Crystal	Case	Functional	Remark	Result
SiH on the (211) surface of rhodium precovered with 20.6 silicon atoms per nm²	periodic surface cell of 1.07 square nanometres	rev-vdW-DF2	the surface itself rearranges; the layer rearranges into a lower form than its reference; the layer has a lower arrangement that the search missed	shortest bond from adsorbate Si to surface Si 2.38 Å; r(Si–H) within the adsorbate 1.50 Å
cyclo[C(CH2CH3)(SiH)CHCHCHCH] adsorbed on Ni/Si-terminated NiSi(010) (axes b < a < c)	-	rev-vdW-DF2	-	shortest bond from adsorbate Si to surface Si 2.32 Å; d_min(Si–Ni), adsorbate Si to surface Ni 2.36 Å; d_min(C–Ni), adsorbate C to surface Ni 2.15 Å; d_min(C–Si), adsorbate C to surface Si 1.92 Å; length of the longest C-C bond within the adsorbed species 1.56 Å; r(C–Si) within the adsorbate 1.97 Å
SiF on Si-terminated tetragonal WSi2(112)	-	rev-vdW-DF2	the surface itself rearranges	shortest bond from adsorbate Si to surface Si 2.36 Å; d_min(Si–W), adsorbate Si to surface W 2.62 Å; r(F–Si) within the adsorbate 1.62 Å
cyclo[C(CH3)(SiCl)CHCHCHCH] adsorbed on Sc/Si-terminated ScSi(010) (axes c < a < b)	-	rev-vdW-DF2	some starts fell apart, so it may be short-lived	shortest bond from adsorbate Si to surface Si 2.60 Å; d_min(Si–Sc), adsorbate Si to surface Sc 2.60 Å; d_min(Cl–Sc), adsorbate Cl to surface Sc 2.56 Å; d_min(C–Sc), adsorbate C to surface Sc 2.15 Å; d_min(H–Sc), adsorbate H to surface Sc 1.96 Å; length of the longest C-C bond within the adsorbed species 1.55 Å
SiH2Br on Si-terminated tetragonal MoSi2(112)	-	rev-vdW-DF2	some starts fell apart, so it may be short-lived	shortest bond from adsorbate Si to surface Si 2.35 Å; longest Si–H bond in the adsorbed species 1.50 Å; r(Si–Br) within the adsorbate 2.26 Å
SiH3SiH on (131)-oriented C54 TiSi2 with a mixed Si/Ti terminating layer (crystal axes chosen so that a < b < c)	-	rev-vdW-DF2	an adsorbate has partly split	shortest bond from adsorbate Si to surface Si 2.41 Å; d_min(Si–Ti), adsorbate Si to surface Ti 2.51 Å; d_min(H–Ti), adsorbate H to surface Ti 1.92 Å; longest Si–H bond in the adsorbed species 1.65 Å; Si–Si bond length in the adsorbate 2.78 Å
SiN(CH3)2 adsorbed on Si-terminated CoSi2(111)	-	rev-vdW-DF2	-	shortest bond from adsorbate Si to surface Si 2.45 Å; d_min(Si–Co), adsorbate Si to surface Co 2.47 Å; r(C–N) within the adsorbate 1.46 Å; r(N–Si) within the adsorbate 1.73 Å
SiCl adsorbed on Co/Si-terminated CoSi(100) precovered with 16.2 Si per nm²	1.17 nm² cell	rev-vdW-DF2	the surface itself rearranges; the layer rearranges into a lower form than its reference; an adsorbed state may be short-lived; the layer is metastable	shortest bond from adsorbate Si to surface Si 2.36 Å; r(Si–Cl) within the adsorbate 2.09 Å